First-principles data

GaMn2Pt3 (C2/m, #12) was studied in DFT (r2SCAN), where its on-site magnetic moment m_Ga equals -0.03 μ_B.
B2GeNi2O6 (R-3, #148) was studied in r2SCAN+U+rVV10, where its energy separation to the next valence band of the same spin equals 1.00 eV.